monoclinic KV5Se8 [Cm, monoclinic] was studied in r2SCAN, where its number of 3p electrons per potassium atom in filled states equals 6.0, its normalized first moment of the occupied K 3p projected density of states about the VBM equals -14.60 eV, its number of 3d electrons per vanadium atom in filled states equals 3.7, its normalized first moment of the occupied V 3d projected density of states about the VBM equals -1.88 eV, its number of 4p electrons per selenium atom in filled states equals 4.7 and its normalized first moment of the occupied Se 4p projected density of states about the VBM equals -3.22 eV.

rhombohedral Sc8As3PS4 [R-3m, rhombohedral] was studied in r2SCAN, where its number of 3p electrons per phosphorus atom in filled states equals 4.1, its E_F-referenced center of mass of the occupied P 3p partial DOS equals -3.59 eV, its number of 3p electrons per sulfur atom in filled states equals 4.8 and its E_F-referenced center of mass of the occupied S 3p partial DOS equals -5.34 eV.

tetragonal perovskite barium metaplumbate was studied in r2SCAN, where its number of 2p electrons per oxygen atom in filled states equals 5.1 and its normalized first moment of the occupied O 2p projected density of states about the VBM equals -1.43 eV.

CaPtZn [Cmcm] was studied in r2SCAN, where its number of 5d electrons per platinum atom in filled states equals 9.5, its E_F-referenced center of mass of the occupied Pt 5d partial DOS equals -3.14 eV, its number of 3d electrons per zinc atom in filled states equals 10 and its E_F-referenced center of mass of the occupied Zn 3d partial DOS equals -7.40 eV.

NaCu2AsSe4 [I-42m] was studied in r2SCAN, where its number of 3d electrons per copper atom in filled states equals 9.7, its normalized first moment of the occupied Cu 3d projected density of states about the VBM equals -1.94 eV, its number of 4s electrons per arsenic atom in filled states equals 1.6, its normalized first moment of the occupied As 4s projected density of states about the VBM equals -12.59 eV, its number of 4p electrons per arsenic atom in filled states equals 2.9 and its number of 4p electrons per selenium atom in filled states equals 4.7.

Within r2SCAN, trigonal Fe2Co [P-3m1, trigonal] is found to have a number of 3d electrons per iron atom in filled states of 6.7, an E_F-referenced center of mass of the occupied Fe 3d partial DOS of -2.72 eV, a number of 3d electrons per cobalt atom in filled states of 7.8 and an E_F-referenced center of mass of the occupied Co 3d partial DOS of -2.64 eV.

monoclinic CuInHfSe3 [P21/m, monoclinic] was studied in r2SCAN, where its number of 4p electrons per selenium atom in filled states equals 4.6 and its normalized first moment of the occupied Se 4p projected density of states about the VBM equals -3.31 eV.

rhombohedral CdMnIn2Cl6 [R-3, rhombohedral] was studied in r2SCAN+U+rVV10, where its number of 5p electrons per indium atom in filled states equals 0.7, its number of 3p electrons per chlorine atom in filled states equals 5.6 and its normalized first moment of the occupied Cl 3p projected density of states about the VBM equals -2.49 eV.

tetragonal Nb3Ni2 [I4/mmm, tetragonal] was studied in r2SCAN, where its number of 4d electrons per niobium atom in filled states equals 4.3, its E_F-referenced center of mass of the occupied Nb 4d partial DOS equals -2.21 eV, its number of 3d electrons per nickel atom in filled states equals 8.8 and its E_F-referenced center of mass of the occupied Ni 3d partial DOS equals -2.09 eV.

Within r2SCAN, LaNiCuGa [R3m] is found to have a number of 5d electrons per lanthanum atom in filled states of 2.2, an E_F-referenced center of mass of the occupied La 5d partial DOS of -2.27 eV, a number of 4f electrons per lanthanum atom in filled states of 0.2, an E_F-referenced center of mass of the occupied La 4f partial DOS of -1.79 eV, a number of 3d electrons per nickel atom in filled states of 8.9 and an E_F-referenced center of mass of the occupied Ni 3d partial DOS of -1.84 eV.

tetragonal BaRu2Sn2B [P4/mmm, tetragonal] was studied in r2SCAN, where its number of 5p electrons per tin atom in filled states equals 2.8, its E_F-referenced center of mass of the occupied Sn 5p partial DOS equals -3.13 eV, its number of 2p electrons per boron atom in filled states equals 2.2 and its E_F-referenced center of mass of the occupied B 2p partial DOS equals -3.96 eV.

hexagonal TbAuSn [P63mc, hexagonal] was studied in r2SCAN, where its number of 5p electrons per tin atom in filled states equals 3.1 and its E_F-referenced center of mass of the occupied Sn 5p partial DOS equals -3.25 eV.

CoGaGe2 [Cmcm] was studied in r2SCAN, where its number of 3d electrons per cobalt atom in filled states equals 8.0, its E_F-referenced center of mass of the occupied Co 3d partial DOS equals -2.26 eV, its number of 4s electrons per gallium atom in filled states equals 1.3, its E_F-referenced center of mass of the occupied Ga 4s partial DOS equals -6.08 eV, its number of 4p electrons per gallium atom in filled states equals 1.8 and its E_F-referenced center of mass of the occupied Ga 4p partial DOS equals -5.21 eV.

monoclinic Sc4Cr2Ga3C3 [C2/c, monoclinic] was studied in r2SCAN, where its number of 3d electrons per scandium atom in filled states equals 1.8, its E_F-referenced center of mass of the occupied Sc 3d partial DOS equals -2.42 eV, its number of 3d electrons per chromium atom in filled states equals 5.0, its E_F-referenced center of mass of the occupied Cr 3d partial DOS equals -2.32 eV, its number of 4s electrons per gallium atom in filled states equals 1.2 and its E_F-referenced center of mass of the occupied Ga 4s partial DOS equals -6.23 eV.

Within r2SCAN, orthorhombic Ge4Se3S [Pmn21, orthorhombic] is found to have a number of 4s electrons per germanium atom in filled states of 1.9, a normalized first moment of the occupied Ge 4s projected density of states about the VBM of -7.05 eV, a number of 4p electrons per germanium atom in filled states of 1.9, a number of 4p electrons per selenium atom in filled states of 4.3, a normalized first moment of the occupied Se 4p projected density of states about the VBM of -3.39 eV and a number of 3p electrons per sulfur atom in filled states of 4.5.

monoclinic YbBO2(OH) [P21/c, monoclinic] was studied in r2SCAN, where its number of 2p electrons per boron atom in filled states equals 1.0, its E_F-referenced center of mass of the occupied B 2p partial DOS equals -9.30 eV, its number of 2p electrons per oxygen atom in filled states equals 4.5 and its E_F-referenced center of mass of the occupied O 2p partial DOS equals -7.76 eV.

orthorhombic RbSr2NbO5 [Immm, orthorhombic] was studied in r2SCAN, where its number of 4p electrons per rubidium atom in filled states equals 6.0, its normalized first moment of the occupied Rb 4p projected density of states about the VBM equals -9.54 eV, its number of 4d electrons per niobium atom in filled states equals 2.6, its normalized first moment of the occupied Nb 4d projected density of states about the VBM equals -3.22 eV, its number of 2p electrons per oxygen atom in filled states equals 5.1 and its normalized first moment of the occupied O 2p projected density of states about the VBM equals -1.65 eV.

Within r2SCAN, Pt2O3 [Cmmm] is found to have a number of 5d electrons per platinum atom in filled states of 8.0, an E_F-referenced center of mass of the occupied Pt 5d partial DOS of -3.57 eV, a number of 2p electrons per oxygen atom in filled states of 4.8 and an E_F-referenced center of mass of the occupied O 2p partial DOS of -5.73 eV.

Within r2SCAN+rVV10, RbZnSbBr6 [P312] is found to have a number of 4p electrons per rubidium atom in filled states of 6.0, a normalized first moment of the occupied Rb 4p projected density of states about the VBM of -9.71 eV, a number of 3d electrons per zinc atom in filled states of 10, a normalized first moment of the occupied Zn 3d projected density of states about the VBM of -5.98 eV, a number of 5s electrons per antimony atom in filled states of 2.0 and a normalized first moment of the occupied Sb 5s projected density of states about the VBM of -7.35 eV.

BaSrCu3CmO7 [Pmm2] was studied in r2SCAN+U, where its number of 5p electrons per barium atom in filled states equals 5.9, its E_F-referenced center of mass of the occupied Ba 5p partial DOS equals -11.04 eV, its number of 3d electrons per copper atom in filled states equals 9.2, its E_F-referenced center of mass of the occupied Cu 3d partial DOS equals -4.04 eV, its Cm 6d orbital occupancy per atom equals 1.3 and its centroid of the occupied Cm 6d PDOS (E_F = 0) equals -3.86 eV.

Within r2SCAN, LiCdInF6 [P42nm] is found to have a number of 4d electrons per cadmium atom in filled states of 10, a normalized first moment of the occupied Cd 4d projected density of states about the VBM of -4.50 eV, a number of 5s electrons per indium atom in filled states of 0.4, a normalized first moment of the occupied In 5s projected density of states about the VBM of -4.21 eV, a number of 5p electrons per indium atom in filled states of 0.5 and a normalized first moment of the occupied In 5p projected density of states about the VBM of -2.54 eV.

Within r2SCAN, monoclinic La8PdCu2 [C2/m, monoclinic] is found to have a number of 3d electrons per copper atom in filled states of 9.6 and an E_F-referenced center of mass of the occupied Cu 3d partial DOS of -3.23 eV.

monoclinic Th(SO4)(TeO3) [P21/c, monoclinic] was studied in r2SCAN, where its number of 6d electrons per thorium atom in filled states equals 1.3, its normalized first moment of the occupied Th 6d projected density of states about the VBM equals -3.61 eV, its number of 5f electrons per thorium atom in filled states equals 0.6, its normalized first moment of the occupied Th 5f projected density of states about the VBM equals -2.12 eV, its number of 5s electrons per tellurium atom in filled states equals 1.4 and its normalized first moment of the occupied Te 5s projected density of states about the VBM equals -7.62 eV.

Within r2SCAN, monoclinic Na2Sc2TiS6 [C2/m, monoclinic] is found to have a number of 3d electrons per scandium atom in filled states of 1.6, a number of 3d electrons per titanium atom in filled states of 2.5, a number of 3p electrons per sulfur atom in filled states of 4.8 and a normalized first moment of the occupied S 3p projected density of states about the VBM of -2.25 eV.

Within r2SCAN, tetragonal Ca2Rh3IrSb4 [P-4m2, tetragonal] is found to have a number of 5p electrons per antimony atom in filled states of 3.5 and an E_F-referenced center of mass of the occupied Sb 5p partial DOS of -4.09 eV.

Within r2SCAN+rVV10, trigonal Ba2TeI2 [P-3m1, trigonal] is found to have a number of 5p electrons per iodine atom in filled states of 5.7 and a normalized first moment of the occupied I 5p projected density of states about the VBM of -1.45 eV.

rhombohedral Al3C [R-3m, rhombohedral] was studied in r2SCAN, where its number of 3p electrons per aluminum atom in filled states equals 1.8, its number of 2p electrons per carbon atom in filled states equals 3.9 and its E_F-referenced center of mass of the occupied C 2p partial DOS equals -3.98 eV.

C33H33Fe3MoO3P3 [R3] was studied in r2SCAN+rVV10, where its number of 4d electrons per molybdenum atom in filled states equals 5.6, its normalized first moment of the occupied Mo 4d projected density of states about the VBM equals -1.89 eV, its number of 3d electrons per iron atom in filled states equals 6.7, its normalized first moment of the occupied Fe 3d projected density of states about the VBM equals -0.57 eV, its number of 1s electrons per hydrogen atom in filled states equals 0.7 and its normalized first moment of the occupied H 1s projected density of states about the VBM equals -6.71 eV.

Within r2SCAN, tetragonal Ni15GaAl4 [P4/mmm, tetragonal] is found to have a number of 3p electrons per aluminum atom in filled states of 2.4 and an E_F-referenced center of mass of the occupied Al 3p partial DOS of -4.36 eV.

Within r2SCAN, SiO2 [P21/c] is found to have a number of 3p electrons per silicon atom in filled states of 0.9, a normalized first moment of the occupied Si 3p projected density of states about the VBM of -4.63 eV, a number of 2p electrons per oxygen atom in filled states of 5.2 and a normalized first moment of the occupied O 2p projected density of states about the VBM of -2.76 eV.

monoclinic Ti2Nb3Sn2 [C2/m, monoclinic] was studied in r2SCAN, where its number of 3d electrons per titanium atom in filled states equals 2.9, its E_F-referenced center of mass of the occupied Ti 3d partial DOS equals -1.34 eV, its number of 4d electrons per niobium atom in filled states equals 4.3, its E_F-referenced center of mass of the occupied Nb 4d partial DOS equals -1.87 eV, its number of 5s electrons per tin atom in filled states equals 1.3 and its E_F-referenced center of mass of the occupied Sn 5s partial DOS equals -8.21 eV.

tetragonal RbLaSi(CN2)4 [I-4, tetragonal] was studied in r2SCAN, where its number of 3p electrons per silicon atom in filled states equals 1.2, its normalized first moment of the occupied Si 3p projected density of states about the VBM equals -6.22 eV, its number of 2p electrons per carbon atom in filled states equals 2.0, its normalized first moment of the occupied C 2p projected density of states about the VBM equals -4.31 eV, its number of 2p electrons per nitrogen atom in filled states equals 3.9 and its normalized first moment of the occupied N 2p projected density of states about the VBM equals -2.99 eV.